First-principles data

compound & symmetry & functional & energy of mixing from InP and InBi in the F-43m structure [meV/atom] \\
\hline
tetragonal In2BiP & P-4m2, #115 & RPA@r²SCAN & 85.31 \\